First-principles data

Q: What does DFT (r2SCAN) give for BaCu₃Zn₂ (P6/mmm, no. 191)?
A: The minimum Cu–Zn interatomic distance is 2.54 Å and the minimum Ba–Zn interatomic distance is 3.25 Å.

Q: What does r2SCAN+rVV10 give for BiCuSr (P6̄m2, no. 187)?
A: The minimum Cu–Bi interatomic distance is 2.63 Å and the minimum Sr–Cu interatomic distance is 3.49 Å.